Simulation summary

compound & space group & functional & result \\
\hline
tetragonal Au5CuMn & P4/mmm, No. 123 & r2SCAN & electronic density of states N(EF) with SO coupling 0.23 per eV per atom \\
rhombohedral Ce4N8Pa3U & R-3m, No. 166 & r2SCAN & electronic density of states N(EF) with SO coupling 0.69 per eV per atom \\
monoclinic K3Pu2Se6Zr & C2/m, No. 12 & r²SCAN+rVV10 & electronic density of states N(EF) with SO coupling 0.45 per eV per atom \\
tetragonal Pt2SbSnSr & P4/nmm, No. 129 & r2SCAN & electronic density of states N(EF) with SO coupling 0.41 per eV per atom \\
tetragonal Co2Ir9Rh & P4/mmm, No. 123 & r2SCAN & electronic density of states N(EF) with SO coupling 0.95 per eV per atom; binding energy per atom relative to free atoms (SOC included) 5.99 eV/atom \\
orthorhombic Fr2O4Rh3 & Fmmm, No. 69 & r2SCAN & electronic density of states N(EF) with SO coupling 0.25 per eV per atom \\
In2Sn7 & P-31m & r2SCAN & electronic density of states N(EF) with SO coupling 0.49 per eV per atom \\
orthorhombic Bi2F11Fe & Ibam, No. 72 & r²SCAN+U & electronic density of states N(EF) with SO coupling 0.13 per eV per atom \\